{"compound": "VSi2 (vanadium disilicide)", "space_group": "P6_222", "system": "N diffusing interstitially, at the highest-energy saddle point for 3D diffusion, N coordinated by 3 Si and 1 V", "method": "r2SCAN", "lower vibrational energy ħω of N perpendicular to the migration path (host atoms fixed) [meV]": 59, "higher N vibrational frequency ħω normal to the jump path in a rigid host lattice [meV]": 94}